{"compound": "Ba2LaW2N6", "space_group": "I4/mmm", "method": "r²SCAN", "density [g/cm³]": 8.27, "energy above competing phases [meV/atom]": -14, "cohesive energy [eV/atom]": 5.94, "states at Fermi level [per eV per atom]": 0.11}
{"compound": "TiFeSb(100) surface", "space_group": "Pnma", "method": "r²SCAN", "surface energy [J/m2]": 1.16}